Computed values

- Si_C near the nitrided SiO2/4H-SiC(11-20) interface, 4H-SiC region, 3.8 Å from interface no. 2, 4 Si in the site's first coordination shell: HSE06 hybrid DFT (remark: one site in one model; one charge is only metastable; this method missed its lab check) E(+2/+1) − E_V in terms of the 4H-SiC valence band edge -0.04 eV, (+2/+1) level below E_C of 4H-SiC 3.17 eV, +2/+1 CTL referenced to the VBM of amorphous SiO2 2.56 eV, energy from the +2/+1 transition level up to the amorphous SiO2 CBM 4.91 eV